Computed values

With TASK, we obtain for NaBaCdGaS4 (I-4, #82) a calculated excess of the least direct gap over the band gap in TASK of 0.00 eV.
With TASK, we obtain for indium gallium selenide (InGa2Se4) (P-3m1, #164) a calculated excess of the least direct gap over the band gap in TASK of 0.00 eV.
Calculations on Be2SiP2S (I-4m2, #119) with TASK yield a calculated excess of the least direct gap over the band gap in TASK of 0.20 eV.
Calculations on Si7P9H3 (P3, #143) with TASK yield a calculated excess of the least direct gap over the band gap in TASK of 0.07 eV.
With TASK, we obtain for GeSe (Pnnm) a calculated excess of the least direct gap over the band gap in TASK of 0.76 eV.
With TASK, we obtain for GeSiP2 (R3m, #160) a calculated excess of the least direct gap over the band gap in TASK of 1.42 eV.
Calculations on magnesium zinc oxide (Mg4ZnO5) (I4/m, #87) with TASK yield a calculated excess of the least direct gap over the band gap in TASK of 0.77 eV.
Calculations on gallium phosphide (GaP) with TASK yield a calculated excess of the least direct gap over the band gap in TASK of 0.80 eV.